Relaxed structures from a DFT study of Ta on Sn's site next to a vacancy of Sn in SnO2 (P42/mnm)

They can include metastable forms, forms that only their symmetry keeps from distorting, and reference structures, such as a clean host or a free molecule. Many lattices were held, and may come from another functional. Learned potentials proposed many of the starting structures, and made any amorphous part.

A supercell with the defect (80 O, 38 Sn and 1 Ta atoms, charge -2, net moment 1 μB), relaxed in HSE06:
119
Lattice="9.5191 -4.7596 -6.4013 -4.7596 -9.5191 6.4013 -9.5191 4.7596 -6.4013" pbc="T T T"
O 0.997 -0.993 -11.476
O 1.48 -3.336 -9.614
O -1.509 -1.51 -9.621
O -3.323 1.501 -9.609
O -3.86 -5.7 -7.989
O -0.921 -3.87 -7.983
O 3.815 -3.838 -8.012
Sn -2.331 -2.344 -8.044
Sn 2.344 -2.349 -7.995
O -3.855 -0.925 -7.993
O -5.676 0.928 -8.012
O 0.988 -0.967 -7.874
O -3.32 -8.078 -6.403
O -1.466 -6.233 -6.372
O 3.3 -6.217 -6.405
Sn 0.002 -4.773 -6.392
Sn -4.761 -4.73 -6.406
Sn 4.74 -4.736 -6.406
O 1.496 -3.364 -6.368
O -3.298 -3.282 -6.427
O 6.149 -3.246 -6.419
O -6.22 -1.463 -6.401
O -1.462 -1.454 -6.382
Sn 0.097 -0.091 -6.402
Sn -4.766 -0.002 -6.411
O -8.008 1.382 -6.409
O -3.286 1.454 -6.421
Ta -4.757 -9.519 -6.235
O -5.752 -8.524 -5.069
O -0.91 -8.607 -4.802
O 3.821 -8.602 -4.809
Sn -2.407 -7.155 -4.753
Sn -7.145 -7.125 -4.815
Sn 2.38 -7.138 -4.799
Sn 7.155 -7.12 -4.762
O 0.933 -5.685 -4.796
O 5.663 -5.669 -4.824
O -3.836 -5.643 -4.822
O -5.678 -3.819 -4.787
O -0.91 -3.821 -4.802
O 3.834 -3.849 -4.779
Sn -7.142 -2.38 -4.799
Sn -2.381 -2.378 -4.811
Sn 2.394 -2.396 -4.79
O -8.606 -0.946 -4.795
O -3.843 -0.922 -4.801
O -5.665 0.915 -4.806
Sn -7.132 2.365 -4.799
O 0.953 -0.944 -4.733
O -1.425 -11.015 -3.213
Sn -0.004 -9.54 -3.203
Sn 4.754 -9.525 -3.201
O 1.457 -8.07 -3.206
O 6.174 -8.111 -3.197
O -3.292 -7.976 -3.198
O -6.203 -6.217 -3.202
O -1.412 -6.171 -3.196
O 3.306 -6.221 -3.2
Sn -4.738 -4.765 -3.2
Sn 4.784 -4.765 -3.199
Sn -9.55 -4.732 -3.206
Sn 0.007 -4.747 -3.196
O -8.071 -3.297 -3.198
O -3.296 -3.292 -3.195
O 1.467 -3.308 -3.183
O -10.982 -1.456 -3.2
O -6.217 -1.453 -3.201
O -1.463 -1.453 -3.195
Sn -9.525 0.016 -3.202
Sn -4.759 0.009 -3.198
O -3.279 1.446 -3.209
Sn 2.403 -11.912 -1.596
O 0.946 -10.446 -1.617
O -0.895 -8.613 -1.593
O 3.819 -8.598 -1.605
Sn -2.398 -7.176 -1.638
Sn -7.183 -7.062 -1.62
Sn 2.374 -7.144 -1.605
O 0.931 -5.689 -1.6
O -8.604 -5.632 -1.609
O -3.83 -5.646 -1.585
O -10.455 -3.83 -1.588
O -5.686 -3.826 -1.609
O -0.902 -3.81 -1.587
Sn -11.907 -2.369 -1.584
Sn -7.143 -2.374 -1.602
Sn -2.37 -2.367 -1.588
Sn 2.366 -2.367 -1.583
O -8.608 -0.941 -1.603
O -3.836 -0.911 -1.596
O 0.91 -0.905 -1.558
O -5.901 -8.671 -1.412
O -1.391 -11.024 0.036
O 3.258 -10.902 -0.013
Sn 0.015 -9.54 -0.007
O 1.46 -8.066 0.003
O -3.321 -8.041 0.004
O -10.903 -6.267 -0.01
O -6.232 -6.182 -0.013
O -1.461 -6.231 -0.025
Sn -9.521 -4.756 0.014
Sn 0.002 -4.779 -0.003
Sn -4.752 -4.737 -0.002
O -8.064 -3.299 -0.001
O -3.295 -3.276 0.016
O -1.439 -1.432 -0.007
O 0.936 -10.411 1.621
O -5.647 -8.62 1.596
O -0.931 -8.591 1.587
Sn -7.101 -7.162 1.587
Sn -2.387 -7.129 1.588
O -8.568 -5.693 1.596
O -3.852 -5.689 1.589
O -0.925 -3.867 1.579
O -1.45 -10.975 3.216
Sn -4.757 -9.515 3.235
O -3.294 -8.054 3.208
O -6.199 -6.233 3.194
O -5.663 -8.609 4.84
